DFT results

compound  space group  system  functional  remark  highest Γ-point phonon frequency [cm^-1]
RbKMgH4  I4mm  at 10 GPa  PBEsol  without LO-TO splitting  1557
Al3Cu2Sc  P6/mmm, No. 191  -  PET-OMat-S (machine-learned potential)  without LO-TO splitting  487